Simulation summary

PBEsol (partly with r2SCAN force constants) + T-matrix and Boltzmann transport gives Sn on Ga's site in zinc-blende GaSb [F-43m] (charge +1, no free-carrier scattering, 1e20 defects/cm³) (remark: the same calculation in r2SCAN missed its lab check on dopants that give free carriers; the defect's scattering is probably a little low; the host's gap nearly or wholly closes in this functional) a κL at 200 K of 35.3 W/m·K, a κL at 400 K of 17.3 W/m·K and a κL at 600 K of 10.7 W/m·K. HSE06 on r2SCAN+rVV10 geometries predicts that polar orthorhombic (Pca21) HfO2 with Al on 3.12% of the cation sites, Gd on 3.12% of the cation sites and compensating vacancies on 1.56% of the O sites (stress-free, one quasi-random Hf30AlGdO63 cell, lowest unconstrained path found for polarization reversal in 32 formula units) (remark: not checked against measurements) has a ferroelectric switching energy barrier of 38.4 meV per formula unit. HSE06 on r2SCAN geometries gives an O atom (bonded to 1 Ga and 2 Zn; 2.99 Å from the defect) at an O vacancy holding one H (charge +1; as H on metal; the missing O was bonded to 1 Ga and 2 Zn; nearest metals Ga at 1.8 Å, Zn at 2.0 Å, Zn at 2.5 Å, Zn at 3.5 Å and Zn at 3.7 Å) in amorphous In-Ga-Zn oxide (In:Ga:Zn = 1:1:2) (remark: such values missed their lab check; a learned potential made the glass) a ¹⁷O quadrupole coupling constant (C_Q) of 5.14 MHz. r2SCAN+rVV10 predicts that the reaction O-H* + Si2Cl6 → O-SiCl3* + SiHCl3 on methylated amorphous SiO2 as a model for SiOCH, with 2.8 Si–CH3 nm⁻² and 1.4 OH nm⁻² (cell footprint 1.45 nm²) (remark: one patch of a glass that a learned potential made; the slab may have a lower form) has a transition-state Bader charge of the reacting O atom of -1.57 e and a transition-state Bader charge of the reacting H atom of 0.54 e. transition-state theory on rev-vdW-DF2//r2SCAN+rVV10 (no better than guessing on published processes) predicts that the initial uptake of dichlorobis(cyclopentadienyl)hafnium after the inhibitor (dimethylamino)trimethylsilane (100 Pa; a full layer wherever it stays) on clean tungsten (110) versus OH-terminated amorphous SiO2 (4.1 OH/nm²) (gas-phase precursor at a pressure of 10 Pa) (remark: this method missed its lab check on sticking probabilities; first steps on ideal surfaces, not a film's selectivity; one patch of a glass that a learned potential made; the reference surface relaxed to a lower form; the slab has a lower form; this approach missed its lab check on selectivity; uptake on SiO2 may be too high; uptake on W(110) is rough) has a log10 of the uptake rate ratio of W(110) to SiO2 at 150 °C of 25.4 and a log10 of the uptake rate ratio of W(110) to SiO2 at 250 °C of 20.8. optB88-vdW//rev-vdW-DF2 gives C adatom on Si-terminated Mo3Si(110) (remark: the same calculation in rev-vdW-DF2 missed its lab check) an E_form using CH4 gas and H2 gas as references of 2.44 eV. GGA-PBEsol predicts that wz-GaN with a cation-site Y concentration of 8.33% ((0001) layer biaxially strained by +3%, one quasi-random Ga44Y4N48 structure, one polar domain) (remark: not checked against measurements) has a piezoelectric stress constant e33 of 1.54 C m⁻², a piezoelectric stress constant e31 of -0.23 C m⁻², a piezoelectric stress constant e15 of -0.13 C m⁻² and an effective thin-film piezoelectric coefficient e31,f of -0.74 C m⁻². LC-ωPBE-D3(BJ)/SMD//B3LYP-D4 gives the aqueous cleavage of the Ge-Ge bond of GeH2(OH)-GeH3 (a cluster model of germanium) by OH⁻ (3 further explicit waters, etchant at 1 mol/L, associative path) (remark: this method missed its lab check) a ΔG(separated reactants → reactant complex) at 25 °C of 18.2 kJ/mol, a G_rel of the Ge–O bond-forming, H-transfer transition state TS1 (25 °C, zero at separated reactants) of 44.0 kJ/mol, a ΔG(INT1, adduct) at 25 °C relative to separated reactants of 40.0 kJ/mol, a relative Gibbs energy of TS2 (Ge-Ge cleavage, 25 °C, separated reactants = 0) of 87.9 kJ/mol, a free energy of intermediate 2, with the bond cleaved and a new group on the centre, relative to the isolated reactants at 25 °C of 72.9 kJ/mol and a Gibbs free energy of TS3 (H transfer) relative to the separated reactants at 25 °C of 87.6 kJ/mol. r²SCAN predicts that an O atom (bonded to 2 In and 2 Zn; 2.81 Å from the defect) at an O vacancy holding two H (charge +2; as one H on metal and a hydroxyl; the missing O was bonded to 2 In, 1 Ga and 1 Zn; nearest metals Ga at 2.0 Å, In at 2.2 Å, Zn at 2.5 Å, In at 2.5 Å and Zn at 3.2 Å) in InGaZnO4 (amorphous) (remark: such values missed their lab check; a learned potential made the glass; the sign means little, as η is near 1) has a ¹⁷O quadrupole coupling constant (C_Q) of 2.15 MHz and an asymmetry ηQ of the quadrupole coupling tensor of 0.92. r²SCAN gives substitutional Ir on the Al site in alpha-aluminum oxide [R-3c] (μ_tot(q = 0) = 0 μB, μ_tot(q = -1) = 1 μB) a total mass-weighted distortion ΔQ (0/-1) of 1.85 amu^½ Å and a max. atomic displacement, 0/-1 of 0.24 Å. PBEsol on r2SCAN+rVV10 geometries gives a superlattice of alternating rutile TiO2 and SiO2 layers in the (110) orientation (3 and 1 cation planes in turn, stress-free, space group Pmma, the ideal rutile cell's axes a ≤ b) (remark: not checked against measurements; functionals give different space groups) a site-averaged aa component of the Ti Born effective charge tensor of 5.67 e, a ⟨Z*bb⟩ of Ti of 5.67 e, a site-averaged BEC of Ti along c of 7.66 e, a site-averaged aa component of the Si Born effective charge tensor of 4.87 e, a ⟨Z*bb⟩ of Si of 4.87 e and a site-averaged BEC of Si along c of 4.28 e. scalar-relativistic PBE0 gives an isolated pair of neutral Ne and Te atoms (lowest electronic state found, head-on collision, by centre-of-mass energy) (remark: not checked against measurements) a minimum interatomic separation R_min in a collision at 1 eV of 2.264 Å, a minimum interatomic separation R_min in a collision at 3 eV of 1.867 Å, a minimum interatomic separation R_min in a collision at 10 eV of 1.496 Å, a minimum interatomic separation R_min in a collision at 30 eV of 1.234 Å, a minimum interatomic separation R_min in a collision at 100 eV of 0.975 Å and a minimum interatomic separation R_min in a collision at 300 eV of 0.738 Å.